Crystal	Symmetry	Case	Functional	Result
tetragonal CaAg4Ga2	P42/mnm, No. 136	-	r2SCAN meta-GGA	atomic volume 19 Å^3/atom
orthorhombic La2SiP	Cmcm, No. 63	-	DFT-LDA	Δω = ω(compressed) − ω0 of the highest Raman-active mode at 1% linear compression 15.1 cm⁻¹
NiRuSe4	P21/c	-	DFT (PBEsol)	shear modulus 66 GPa; Young's modulus E 168 GPa
cubic Ca5B3N6	Im-3m, No. 229	-	r2SCAN meta-GGA	bulk modulus 96 GPa
orthorhombic Ni3RuSi2	Pmc21, No. 26	(121) facet, ISPIN = 1	r2SCAN meta-GGA	specific surface energy 2.3 J/m^2
Zr2Co	I4/mcm	-	r2SCAN meta-GGA	theoretical density 7.18 g cm⁻³; E_compound − E_competing phases 46 meV per atom; cohesive energy (E_coh) 5.54 eV/atom; DOS at the Fermi level 0.85 per eV per atom
monoclinic HgTeO4	P2/c, No. 13	-	r2SCAN+rVV10	phonon mean free path at which the normalized cumulative κL reaches 0.5 (BTE with r2SCAN, T = 300 K) 24.0 nm; τ_4ph⁻¹/τ_tot⁻¹ for heat-carrying modes (r2SCAN-BTE, T = 300 K) 12.0 %
alpha-Rh2As	-	-	r2SCAN meta-GGA	theoretical density 10.11 g cm⁻³; E_compound − E_competing phases -120 meV per atom; cohesive energy (E_coh) 5.10 eV/atom; DOS at the Fermi level 0.34 per eV per atom